r2SCAN gives SmAg2Ge2 (space group I4/mmm, no. 139) a V/N of 20.0 Å^3/atom.
r2SCAN gives ZrNiIr2 (space group P4/mmm, no. 123) a plasma frequency of 5.35 eV, a √⟨v_F²⟩ of 4.86 ×10⁵ m/s, a ρλ of 9.09 ×10⁻¹⁶ Ω m², an ωp,min of 4.61 eV, a maximum Drude plasma frequency of 5.69 eV and a resistivity–mean free path product along the best axis of 8.17 ×10⁻¹⁶ Ω m².
r2SCAN predicts that Fe3Sn (space group Pmmn, no. 59) has a color coordinate L* of 76, an a* value of 2, a CIE 1976 b* coordinate of 1 and a C* (CIELAB color) of 2.
r2SCAN gives Ca7La4Ge6 (space group C2/m) a largest spin magnetic moment in an atom-centered sphere of 0.26 μB.
r2SCAN+rVV10 gives Sn4Bi (space group P21/c, no. 14) a 6p-projected electron count per Bi site in the occupied bands of 3.1 and a Bi 6p-band center vs. EF (occupied states) of -2.85 eV.
r2SCAN gives α-PuSi2 a ΔEf of -0.59 eV atom⁻¹.
r2SCAN gives Sc3AgN (space group Pm-3m, no. 221) a local magnetic moment on Sc of 0.14 μB, a local magnetic moment on Ag of 0.08 μB and a local magnetic moment on N of -0.04 μB.
r2SCAN predicts that Zr3PdPt2Zn2Al (space group Amm2, no. 38) has an average interband ε₂ between 800 and 2500 nm of 30.
r2SCAN+rVV10 predicts that Ir-193 Mossbauer data on SrIrCl6 (space group C2/c, no. 15) has an isomer shift at Ir nuclei with respect to a metallic Ir absorber of -1.11 mm/s.
r2SCAN gives Zr (space group Ibam, no. 72) a ρλ along the worst axis of 21.8 ×10⁻¹⁶ Ω m².
r2SCAN+rVV10 predicts that C6H8BrNO (space group P21/c) has an electric field gradient Vzz at O of 14.8 ×10²¹ V/m², an EFG asymmetry (O) of 0.81, an abs(CQ) for O of 9.16 MHz, a highest ν_NQR(O) of 2.50 MHz, an electric field gradient Vzz at N of 2.40 ×10²¹ V/m² and an EFG asymmetry (N) of 0.21.
r2SCAN with spin–orbit coupling predicts that Bi2OSe2 (space group Cmc21, no. 36) has a valence-band spin splitting of 41 meV and a spin splitting ΔCB of 730 meV.